Q: What does ωB97X-D3(BJ) give for the transition state of the gas-phase protolysis WH2Cp2 + CH3C(O)OH → WH2(CH3C(O)O)Cp + CpH (on the singlet potential energy surface)?
A: The length of the breaking W–C bond is 2.19 Å, the MBO of the breaking W–C bond is 2.52, the length of the breaking H–O bond is 1.95 Å, the MBO of the breaking H–O bond is 0.00, the length of the forming W–O bond is 2.93 Å and the MBO(W···O) for the bond being formed is 0.22.